{"formula": "MgZr2Rh", "sg": "P4mm", "xc": "r2SCAN", "reflectance (450 nm) [%]": 52, "reflectance (550 nm) [%]": 57, "reflectance (633 nm) [%]": 55, "reflectance (650 nm) [%]": 57}
{"formula": "TaRhP", "sg": "P-62m", "xc": "r2SCAN", "calculated band gap [eV]": 0.00, "experiment": "TaRhP (C37 (Co2Si type), Pnma): band gap 0 eV (a metal, no gap)"}